Simulation summary

DFT-r2SCAN predicts that W₂MoSe₉ (P3̄m1) has a calculated density of 5.463 g/cm³, a mean NN distance of 2.446 Å, a cell parameter a of 6.946 Å, a c-axis lattice parameter of 8.542 Å and a Se-site bond length averaged over the 2 nearest neighbours of 2.459 Å. DFT-PBEsol predicts that AgCo (R3̄m) has a calculated density of 10.10 g/cm³, a mean NN distance of 2.673 Å, a cell parameter a of 2.673 Å and a Co-site bond length averaged over the 12 nearest neighbours of 2.687 Å. DFT-PBEsol predicts that LuN2 (Fm-3m) has a calculated density of 9.037 g/cm³, a mean NN distance of 2.297 Å, a cell parameter a of 5.304 Å and a N-site bond length averaged over the 4 nearest neighbours of 2.297 Å. In experiments on YNbO4 (I41/a), the density is 5.7 g/cm³ (fergusonite, tetragonal, natural mineral) and a = 5.16, c = 10.89 Å (fergusonite-(Y), scheelite type). DFT-PBEsol gives tetragonal YNbO₄ a calculated density of 5.616 g/cm³, a mean NN distance of 1.948 Å, a cell parameter a of 5.170 Å, a c-axis lattice parameter of 10.88 Å and a Nb-site bond length averaged over the 4 nearest neighbours of 1.874 Å.